Computed values

When an O atom (bonded to 2 In, 1 Ga and 1 Zn at 1.85 to 2.30 Å) in InGaZnO4 with an amorphous structure (defect-free, quenched sample 3) is calculated with LAK on r2SCAN geometries (remark: such values missed their lab check; a learned potential made the glass), the nuclear quadrupole coupling constant C_Q of ¹⁷O is -2.01 MHz.